Computed values

With B3LYP, we obtain for Sb2Sn2Te5 (Cm, no. 8) a mean atomic volume of 38.7 Å³ per atom.